* orthorhombic TaVO4 (Cmmm), FM state: TPSS net magnetic moment μ 0.3 μ_B/atom
* NiO, sheet, uniaxial strain ε_yy = -2.4%, y in-plane and ⊥ shortest lattice vector: RPBE net magnetic moment μ 0.6 μ_B/atom
* tetragonal Pb2FeTaO6 (P4/mmm): PBEsol (remark: not the ground state) net magnetic moment μ 0.4 μ_B/atom
* Ta2RuCo (P4/mmm): r2SCAN (remark: not the ground state) net magnetic moment μ 0.6 μ_B/atom
* L12 MnNi3, +2% [111] uniaxial strain: LDA net magnetic moment μ 1.2 μ_B/atom; vs measured: unstrained MnNi3 (Cu3Au type (L1_2), Pm-3m): saturation moment per atom = 1.02 μB
* tetragonal Sr2FeNbO6 (P4/mmm), +4.5% (110) biaxial strain: PBEsol net magnetic moment μ 0.4 μ_B/atom
* double perovskite Sr2IrCoO6 (I4/m): optB88-vdW net magnetic moment μ 0.6 μ_B/atom
* hexagonal MnB2 (P6/mmm), -3% (0001) biaxial strain: LDA net magnetic moment μ 0.0 μ_B/atom; vs measured: unstrained MnB2 (AlB2 type, P6/mmm): saturation moment per atom = 0.0633 μB
* orthorhombic RuCoAl (Cmcm), +1% (001) biaxial strain: PBEsol net magnetic moment μ 0.6 μ_B/atom
* tetragonal Mn2CoPd (P4/mmm), -1% [001] uniaxial strain: LDA net magnetic moment μ 2.2 μ_B/atom
* tetragonal Sr2NiMoO6: LDA+U net magnetic moment μ 0.2 μ_B/atom
* monoclinic NaScMn4As4 (C2/m), +2% (010) biaxial strain: PBE net magnetic moment μ 0.8 μ_B/atom